First-principles data

amorphous SiO$_2$ with a monoclinic HfO$_2$(001) overlayer, O atom (bonded to 1 Si at 1.80 Å and 2 Hf at 2.03 to 2.12 Å; 3.4 Å from the defect's centre; at the interface) at an O vacancy (charge -2; 3.4 Å into the monoclinic HfO2 from the interface) in a stack; PBEsol ΔSCF on HSE06 geometries (remark: atoms' shifts narrowly missed their lab check; one small model of the interface); O 1s core-level shift (CLS) referenced to the same atom in the defect-free cell: 0.06 eV; initial-state contribution to the O 1s core-level shift relative to the same atom without the defect: 0.01 eV; ΔE$_B$^final(O 1s), screening term only, vs. the same atom without the defect: 0.05 eV
rutile (TiO$_2$), Hg-for-Ti substitution (HgTi), net spin moment: 0 μB for charge 0, 1 μB for charge -1, metastable defect configuration for charge 0; HISS (remark: one charge is never the lowest (negative U); depends on the cell's size; the host also self-traps holes; such values missed their lab check); vertical emission energy for recombination of a valence band hole with the defect in charge state -1: 0.11 eV; E$_{abs}$ for hole photoemission to the valence band from q = 0 (vertical): 2.39 eV
α-quartz SiO2 [P3221], Ga on Si's site next to S on O's site, charge +2, spin 1/2, about C1 symmetry, nucleus: Ga with 4 O at 1.74 to 2.01 Å, part of the defect, 3.6 Å from the atom with the most spin; PBEsol on HSE06 geometries (remark: the isotropic part lacks core polarization); A$_{iso}$(⁶⁹Ga): -2.56 MHz; ⁶⁹Ga anisotropic hyperfine parameter b (A∥ = a + 2b): 0.69 MHz
tantalum-doped 2H-MoTe$_2$ (P63/mmc) at a doping level of 5.4×10²⁰ atoms/cm³ (4.17% Mo-site substitution), periodically doped bulk layered solid, neutral dopants, cell held at the pristine r2SCAN+rVV10 size and shape, no spin-orbit interaction; TASK on r²SCAN+rVV10 geometries (remark: not checked against measurements); conduction valley energy at K relative to the CB edge, undoped host: 0.027 eV; Δ energy of the K conduction valley above the CBM, doped vs. undoped: 0.018 eV; K valley depth below the valence band maximum (undoped host): 0.038 eV; shift on doping of the K hole-valley depth below the valence band maximum: -0.034 eV
Pb$_2$ZrTiO$_6$ [No. 160], K-for-Zr substitution (KZr); r2SCAN (remark: this charge state isn't settled); K–O nearest-neighbour bond length for charge +1: 2.38 Å; distance of the K atom from the lattice site, charge +1: 0.70 Å; K–O nearest-neighbour bond length for charge -1: 2.48 Å; distance of the K atom from the lattice site, charge -1: 0.93 Å; K–O nearest-neighbour bond length for charge -3: 2.31 Å; distance of the K atom from the lattice site, charge -3: 0.20 Å
In-Ga-O in the amorphous phase (In:Ga at. ratio 1:1), O atom (bonded to 1 In and 2 Ga at 1.84 to 2.14 Å), pristine, quenched model 8; r2SCAN (remark: such values missed their lab check; a learned potential made the glass); ¹⁷O quadrupolar coupling constant C_Q: 5.22 MHz; η$_Q$: 0.36
F on O's site in amorphous In-Ga-Zn oxide (In:Ga:Zn = 3:1:2), at an O site originally bonded to Ga at 1.95 Å, In at 2.08 Å, In at 2.19 Å, In at 2.27 Å; HISS (remark: a learned potential made the glass; not checked against measurements; one site in one model); Fermi level, counted upwards from the conduction band minimum, at which the ion takes two electrons and parts into a neutral O vacancy and a distant ion (charge +1): -0.37 eV
Aurivillius-phase SrBi$_2$Ta$_2$O$_9$ [No. 36], Ba-for-Ta substitution (BaTa), dopant-favourable growth limit, (Δμ_Ba, Δμ_Ta) = (-5.52, -8.93) eV with respect to the elements; r²SCAN with HSE06 band edges (remark: not converged with the cell's size; not checked against measurements); formation energy E$_f$ of the defect with charge +1 for a Fermi level at the top of the valence band: 3.89 eV; formation energy E$_f$ of the defect with charge 0 for a Fermi level at the top of the valence band: 5.14 eV; formation energy E$_f$ of the defect with charge -1 for a Fermi level at the top of the valence band: 6.06 eV; formation energy E$_f$ of the defect with charge -2 for a Fermi level at the top of the valence band: 8.47 eV; formation energy E$_f$ of the defect with charge -3 for a Fermi level at the top of the valence band: 9.76 eV; formation energy with the Fermi level at midgap: 4.11 eV
interstitial O near the interface of SiO2 on the polar faces of 4H-SiC (model 3), 5.6 Å into the 4H-SiC from interface 1, the Si face, (0001), of 4H-SiC against SiO2, bonded to 1 C + 2 Si at charge +2, bonded to 4 Si at charge -2; HISS (remark: one site in one model; a charge may be bound only by the small cell; its depth differs with its charge; the same calculation in HSE06 missed its lab check); effective Hubbard correlation energy U of the defect at charge 0: 3.49 eV; effective Hubbard correlation energy U of the defect at charge -1: -2.01 eV
ordered In$_{0.25}$Al$_{0.75}$As [No. 215], Te-for-As substitution (TeAs), ordered alloy; HSE06; Te–Al nearest-neighbour bond length for charge +1: 2.69 Å; distance of the Te atom from the lattice site, charge +1: 0.02 Å
CHCCHC(a) → 2 CHC(a) over Rh(100); r²SCAN+rVV10//rev-vdW-DF2 (remark: not checked against measurements); reaction energy E$_{rxn}$, non-interacting separate adsorbates: -0.35 eV
gas-phase dissociative ionization e⁻ + Cr(CO)4(PMe3) → Cr(CO)4⁺ + PMe3 + 2 e⁻; PBE0-D3(BJ)//ωB97X-D3(BJ) (remark: not checked against measurements; a ground state's spin is unsure); thermodynamic threshold (T = 0 K): 8.93 eV
free-standing (100) film of 6 cation layers cut from body-centred tetragonal (P42/mnm) AlN, 5.3 × 5.3 × 3.1 Å cell setting, 2×1 lateral supercell, uptake of 3 H$_2$O per 33 Å² of each surface; PBEsol on r²SCAN+rVV10 geometries (remark: the same calculation in r2SCAN+rVV10 missed its lab check); surface energy σ (mean of both faces, relative to the crystal and free H2O at 0 K): -1.72 J m-2; ΔE$_{ads}$ per H$_2$O vs. the bare slab (exothermic if negative): -2.321 eV
solid Cr(C7H8)(C7H5N) (C7H8 has SMILES Cc1ccccc1, C7H5N has SMILES N#Cc1ccccc1), crystalline molecular solid, Pbca phase, Z = 8 per primitive cell; r²SCAN+rVV10//rev-vdW-DF2 (remark: the same calculation in rev-vdW-DF2 missed its lab check on differences between like compounds); static-lattice sublimation energy: 119.2 kJ/mol; sublimation enthalpy ΔH$_{sub}$ at 298 K: 113.6 kJ/mol
shorted KNbO$_3$-based FeCAP (P4mm phase, (001) orientation) with Fe(001) electrodes, 17 cation planes thick, ending in KO, bcc Fe strained to fit the film, abrupt single-domain model, at the interface that the polarization points away from; r²SCAN+rVV10 (remark: not checked against measurements); area-normalised count of contacts from film oxygen to electrode iron: 6.3 per nm²; shortest O(film)–Fe(electrode) distance: 1.85 Å; average O(film)–Fe(electrode) contact distance: 1.85 Å; area-normalised count of contacts from film potassium to electrode iron: 31.7 per nm²; shortest K(film)–Fe(electrode) distance: 2.67 Å; average K(film)–Fe(electrode) contact distance: 3.37 Å
antiparallel CdCl$_2$ bilayer at the midpoint of the sliding path from AbC AcB to AbC BaC, site order: bottom to top, uppercase = anion; r²SCAN+rVV10 (remark: not checked against measurements); total energy relative to the AbC AcB stacking: 13.75 meV per unit cell; distance from the top atomic plane of the lower layer to the bottom atomic plane of the upper layer: 3.103 Å
SiCl adsorbed on the Si-terminated NbSi$_2$(10$\bar{1}$2) surface pre-covered by 3.9 N nm⁻², 1.53 nm² of surface per periodic cell; r²SCAN+rVV10//rev-vdW-DF2 (remark: the same calculation in rev-vdW-DF2 missed its lab check on clean surfaces; the surface itself rearranges; the layer has a lower arrangement that the search missed; the search may have missed a lower arrangement of the layer); formation energy taking SiH$_4$(g), HCl(g) and H$_2$(g) as reference states: -1.52 eV; adsorption energy penalty vs. the clean surface (positive = weaker binding): 0.15 eV
ZrSi$_2$ [No. 63], C49-type, c < a < b, uniaxial tensile stress along [010], other stress components zero; r2SCAN; strain perpendicular to both the pulling direction and [100] at 1% axial extension: -0.1 %; strain perpendicular to both the pulling direction and [100] at 2.5% axial extension: -0.4 %; strain perpendicular to both the pulling direction and [100] at 5% axial extension: -0.7 %; strain perpendicular to both the pulling direction and [100] at 7.5% axial extension: -1.1 %; strain perpendicular to both the pulling direction and [100] at 10% axial extension: -1.5 %; strain perpendicular to both the pulling direction and [100] at 12.5% axial extension: -2.0 %
reactant complex of the gas-phase ligand exchange Sc(N(CH3)2)3 + Si2H6 → ScH(N(CH3)2)2 + CH3N(CH3)SiH2SiH3, singlet state; ωB97M-V//ωB97X-D3(BJ) (remark: not checked against measurements); enthalpy minus the summed enthalpies of the isolated reactants, all at 298 K: -37.3 kJ/mol
GaP, pair made of a S-for-P substitution and a P-site vacancy (SP–VP), ground-state configuration along the migration path; PBEsol (remark: a rival form or path lies close; not checked against measurements); algebraically smallest eigenvalue of P$_{ij}$, the elastic dipole tensor, in the -2 charge state with E$_F$ at the valence-band edge (positive if the crystal expands): -18.2 eV; intermediate principal value of the elastic dipole tensor (positive = expansive) for charge state -2, Fermi level at the VBM: -2.0 eV; maximum principal elastic dipole, charge -2, E$_F$ − E$_{VBM}$ = 0 (positive for expansion): 1.0 eV
Al$_2$O$_3$ on In$_3$GaZn$_2$O$_8$ (both amorphous), Ga atom (bonded to 4 O at 1.85 to 1.93 Å; 2.4 Å from the defect's centre; 1.2 Å into the amorphous In3GaZn2O8 from the interface) at an O vacancy (charge 0; 0.6 Å into the amorphous In3GaZn2O8 from the interface) in a stack; HSE06 ΔSCF (remark: atoms' shifts narrowly missed their lab check; one small model of the interface); gallium 2p binding energy minus its average over the interior of the amorphous In$_3$GaZn$_2$O$_8$ lacking the defect: 0.44 eV
aqueous oxidation of the Si-Ge bond in Si(GeH$_3$)$_3$-GeH$_3$, a cluster model of SiGe, by peracetic acid with HF, 3 extra explicit H2O, preassociated etchant at 1 mol/L, concerted oxidation; ωB97M-V/SMD//B3LYP-D4 (remark: this method missed its lab check); free energy of the pre-reaction complex with respect to the isolated reactants at 25 °C: 24.1 kJ/mol; transition-state Gibbs free energy relative to separated reactants, Si-O and Ge-O formation, Si-Ge and O-O cleavage and 3 H transfers at 25 °C: 125.6 kJ/mol; product-complex free energy at 25 °C, referenced to the free reactants: -387.3 kJ/mol
reaction AlH(CH3)2* → AlH(CH3)* + CH3* on Al-terminated RuAl(100) precovered with 1.9 chd per nm², 1.61 nm² cell, chd: 1,3-cyclohexadiene; harmonic transition-state theory on r²SCAN+rVV10//rev-vdW-DF2 (remark: the same calculation in rev-vdW-DF2 missed its lab check on clean surfaces' barriers); log10 of the forward rate constant in s⁻¹ at 200 °C: 0.9; log10 of the forward rate constant in s⁻¹ at 300 °C: 3.1; log10 of the forward rate constant in s⁻¹ at 400 °C: 4.6; log₁₀(k_−1/s⁻¹), reverse step, per site with θ = 1 for each reacting adsorbate, T = 300 °C: 7.7; log10(s$_r$) at 300 °C, with s$_r$ the reactive sticking coefficient without blocking by the layer: 0.0
hydroxylated m-HfO$_2$($\bar{1}$11) with terminal and bridging OH coverages of 2.3 and 2.3 nm⁻², O atom (in C11H19O2; bonded to C, and to Hf of the surface; accepting an H bond from O; one of 2 alike) of reacted 2,2,6,6-tetramethyl-3,5-heptanedione (enol) (split into C11H19O2 (on Hf) and H (on O)), 0.57 nm⁻² coverage; r²SCAN+rVV10 (remark: other products may be lower); r(O-C): 1.29 Å; O–Hf(surf) bond length: 2.25 Å; H-to-acceptor distance in the hydrogen bond received from oxygen: 1.68 Å; height h above the top non-H atom of the adsorbate-free slab: 0.4 Å